First-principles data

Q: What does r²SCAN+rVV10 give for C4H8N6 (P2_1/c)?
A: The electron density of states mass is 4.4 m_e, the effective density of conduction states at 300 K is 2.3e+20 per cm³, the distance to the next conduction band is 0.07 eV, the hole mass is 6.4 m_e, the hole density of states mass is 9.2 m_e and the effective density of valence states at 300 K is 7e+20 per cm³.

Task: estimate the r²SCAN result for Au3FeTi8 (P4/mmm).
Answer: interband ε2 (3 eV) 15 and interband ε2 (5 eV) 7.9

Task: estimate the r²SCAN result for Rh2Pt4Cu3 (C2/m).
Answer: mean Bader basin volume (Rh) 14.3 Å³, mean Bader basin volume (Pt) 16.1 Å³ and mean Bader basin volume (Cu) 10.4 Å³

Task: estimate the HSE06 result for Tl2S5 (P2_12_12_1).
Answer: calculated least direct gap 2.55 eV, calculated band gap with spin-orbit coupling 2.29 eV and calculated least direct gap with spin-orbit coupling 2.38 eV
When Tl2S5 (phase not stated) is measured, the band gap is 1.5 eV.